DFT results

Q: What does HSE06+D3 give for hexachlorobenzene (C6Cl6)?
A: The calculated band gap is 4.65 eV.

Task: estimate the GW (G₀W₀@PBE) result for C6H6BFO2 (P21/c) (biaxially strained by +2% in the (010) plane, cell otherwise fixed).
Answer: calculated band gap 6.45 eV